[rev-vdW-DF2] Co(CH3N(CH2)CH2CH2N(CH3)CH3) adsorbed on Co/Si-terminated CoSi2(110): intra-adsorbate Co–N bond length = 2.28 angstrom